Within r2SCAN+rVV10, I4/mmm MoSi2(001) on Pnma SrSnO3(001) is found to have a shortest distance across the interface of 1.61 Å and an interface dipole potential of 0.55 eV.